Computed values

According to DFT-r2SCAN, YFeRuSi2 (space group I-4m2) has a ρλ product along the least favorable axis of 25.1 ×10⁻¹⁶ Ω m².

According to DFT-r2SCAN, CuHf4S8 (space group F-43m) has an incompressibility of 70 GPa.